Calculated properties

Nb4Ti4Ru4Al3Ga (P-43m) | DFT-HSE06 | net spin moment 0.5 Bohr magnetons per atom
CdMn₃O₄ (Pmmm), lattice fixed to that of Mg₃CdO₄ | DFT-HSE06 | net spin moment 1.9 Bohr magnetons per atom
In3Ga2Sb5 (I-4m2), +3% shear strain between [110] and [001] | SevenNet-l3i5 (machine-learned potential) | strain energy per atom 1.595 meV/atom | tangential stress 0.504 GPa
LiAlO2 (Cm) | SOGGA11-X | calculated bandgap energy 7.2 eV